First-principles data

Task: estimate the LDA result for RbLiO$_{2}$ (space group P6$_{3}$/mmc).
Answer: hole mass (harmonic mean over directions) 1.472 m_e

Q: What does r²SCAN give for LiNbRhTl (space group F-43m)?
A: The mean electron effective mass is 0.36 m_e.

Task: estimate the RPA@r²SCAN result for TaMoSSe$_{3}$ (space group P3m1).
Answer: formation energy -0.87 eV/atom

Task: estimate the HSE06 result for BaGa$_{2}$O$_{4}$ (barium gallate) (space group I4$_{1}$/a).
Answer: volume 14.0 Å³/atom

Q: What does PBEsol give for Ca3TaN3 (space group Cmcm) (remark: doubtful)?
A: The mean electronic relative permittivity is 10.40 and the long-wavelength refractive index (mean over directions) is 3.224.

Q: What does HSE06 give for Ge4 Mo1 Ta1 Ti6 (space group C2/m, monoclinic)?
A: The volume is 15.6 Å³/atom.

Q: What does HSE06 give for Mg$_{2}$PdPtH$_{8}$ (space group C2/m) (remark: without LO-TO splitting)?
A: The highest zone-center phonon frequency is 2197 cm-1.

Task: estimate the PET-OMat-S (machine-learned potential) result for As1 Br6 Cs1 Li2 (space group R-3, rhombohedral).
Answer: shear modulus (Hill average) 5.70 GPa, Young's modulus (Hill average) 14.65 GPa, elastic constant C11 25.81 GPa, elastic constant C12 8.23 GPa, elastic constant C13 4.91 GPa and elastic constant C33 17.61 GPa